Simulation summary

1. tetragonal RbMgAs (P4/nmm), (100)-oriented surface, atoms: as cut: r2SCAN+rVV10 semilocal ionisation potential IP = E_vac − EV 3.95 eV, electron affinity at the semilocal level 2.30 eV
2. triclinic Cs2PtTe2S (P1): HSE06 computed min. direct gap 1.86 eV, computed band gap with SOC 1.77 eV
3. monoclinic Mo2Pd (C2/m): r2SCAN ΔEf -0.01 eV/atom
4. monoclinic CsIn2GaTh3Te3 (Cm): r2SCAN+rVV10 density 7.06 g/cm³, formation energy with respect to competing phases 40 meV/atom, cohesive energy 4.58 eV/atom, DOS(EF) 0.25 per eV per atom
5. monoclinic TlSr2Cr2OsO12 (C2/c): r2SCAN ΔEf -2.02 eV/atom
6. orthorhombic Cs2BeTiS4 (Fddd): r2SCAN computed Eg 2.48 eV
7. monoclinic PbSnS2 (Pm): HSE06 computed min. direct gap 1.45 eV
8. hexagonal Ag2GaO3 (P63/mcm): r2SCAN density 7.26 g/cm³, formation energy with respect to competing phases 47 meV/atom, cohesive energy 3.80 eV/atom
9. ScHf3N4 (Pm-3m), neutral N vacancy, N-rich: r2SCAN defect formation enthalpy ΔHf 3.59 eV
10. monoclinic LiCuAl2S4 (P21): r2SCAN bulk modulus K 66 GPa
11. hexagonal GeSi7C8 (P63mc): HSE06+D3 ΔEf -0.26 eV/atom
12. tetragonal Re3TcGa2Al2Si4 (P4mm), (112)-oriented surface: r2SCAN (remark: may be polar) surface formation energy 2.41 J/m²
13. TiPd4Zn3 (I4/mmm): r2SCAN rigidity modulus 61 GPa, Young modulus 163 GPa
14. orthorhombic Ca3In2P4 (Pnnm), Na interstitial (Na_i): the study of a defect (r2SCAN, against HSE06's band edges) E_f(defect) at EF = (EV + EC)/2 for the most favorable chemical potentials 0.67 eV, midgap interstitial formation energy E_form relative to the elemental phase 0.16 eV
15. hexagonal Zr6AuBi2 (P-62m), face: (0 0 1): r2SCAN+rVV10 surface energy weighted by Wulff facet area fractions 1.71 J/m², percentage of total facet area from the dominant form in the equilibrium morphology 40 %, Wulff shape flatness 1, elongation ratio of the Wulff shape 1.02, sphericity of the Wulff shape 0.97, formation energy ΔEf for a 5 nm crystallite -0.176 eV/atom
16. orthorhombic indium titanate (In2TiO5) (Pnma): HSE06 computed min. direct gap 3.36 eV
17. Ti19N21 (Cm), (010) surface: r2SCAN surface formation energy 1.38 J/m²
18. orthorhombic Mn4ScN5 (Immm), (010)-oriented surface: PBEsol work function Φ 3.62 eV
19. orthorhombic Ba8Y4Cu12O25 (Pmmm): r2SCAN volume 14.3 Å³/atom
20. trigonal CrFe2 (P-3m1), (20-21)-oriented surface: r2SCAN surface formation energy 2.31 J/m²
21. Ba3Mg4Ag2 (I4/mcm): r2SCAN+rVV10 density 3.97 g/cm³, cohesive energy 2.22 eV/atom, DOS(EF) 0.905 per eV per atom
22. rhombohedral TlBa2NbO6 (R-3), (11-20)-oriented surface: r2SCAN surface formation energy 1.02 J/m²
23. tetragonal CuGa2AsTe2 (I-4m2), (100)-oriented surface: r2SCAN+rVV10 surface formation energy 0.65 J/m²
24. CdI2-type cobalt dioxide: r2SCAN+U ΔEf -0.83 eV/atom